Computed values

Q: What does r2SCAN meta-GGA give for Zr2TaIn (P4/mmm)?
A: The ρλ along the worst axis is 26.3 ×10⁻¹⁶ Ω m².

Q: What does r²SCAN shifted to the HSE06 gap give for Sr3WO5Cl2 (Cmcm, #63)?
A: The refractive index n along [100] at λ = 589 nm is 1.87, the refractive index nb at 589 nm is 1.83 and the real part of the refractive index for E ∥ c at 589 nm is 1.87.

Task: estimate the r2SCAN meta-GGA result for HfPd2Zn (P4/mmm, #123).
Answer: avg. Bader vol. (Hf) 13.0 Å^3, avg. Bader vol. (Pd) 19.4 Å^3 and avg. Bader vol. (Zn) 13.0 Å^3

Task: estimate the r²SCAN + SOC result for NaAuC2 (P4/mmm).
Answer: spin splitting of the valence band 0.00 meV, valence-band spin-splitting strength αv 0.00 eV Å, spin splitting of the conduction band 0.00 meV and coefficient α of the linear-in-k spin splitting in the conduction band 0.00 eV Å